## gas-phase reaction SiMe3(NHtBu) → SiMe3(NH2) + Me2C=CH2
CCSD(T)//PBE0-D3(BJ) results
remark: not checked against measurements
reaction enthalpy change, ΔH_rxn (298 K): 59.7 kJ/mol

## protonolysis reaction SiHCl3(g) + HI(g) → SiHCl2I(g) + HCl(g)
ωB97M-V//ωB97X-D3(BJ) results
enthalpy change from reactants to products at 298 K: 21.6 kJ/mol
reaction Gibbs free energy (T = 100 °C, p = 1 bar): 18.3 kJ/mol
reaction Gibbs free energy (T = 200 °C, p = 1 bar): 17.5 kJ/mol
reaction Gibbs free energy (T = 300 °C, p = 1 bar): 16.6 kJ/mol
reaction Gibbs free energy (T = 400 °C, p = 1 bar): 15.8 kJ/mol

## Pt(CH3)2(CO) + NH3 → PtH(CH3)2(NH2)(CO) (gas phase, oxidative addition)
r2SCAN-D4//ωB97X-D3(BJ) results
remark: the same calculation in ωB97M-V missed its lab check on transition metals' reaction enthalpies; a species has a lower, rearranged form
enthalpy change from reactants to products at 298 K: 31.9 kJ/mol

## gas-phase reaction MoOF4 + SiF(OH)(OSiH3)2 → MoO(OSiF(OSiH3)2)F3 + HF, second reactant: a molecular model of a silanol beside a fluoride; surface modeled: silica
r2SCAN-D4//ωB97X-D3(BJ) results
remark: not checked against measurements; the new group bends back onto the metal, which a surface may not allow
enthalpy change from reactants to products at 298 K: 1.5 kJ/mol